Simulation summary

TS for gas-phase activation of PH3 by RhCl(CO) via oxidative addition to form RhH(PH2)Cl(CO), singlet path by ωB97X-D3(BJ) -> d(P–H) of the breaking bond 1.51 Å, MBO(P–H) for the breaking bond 0.77, Rh···P separation in the nascent bond 2.25 Å, BO_Mayer(Rh–P) of the forming bond 0.82, Rh···H separation in the nascent bond 1.92 Å, BO_Mayer(Rh–H) of the forming bond 0.23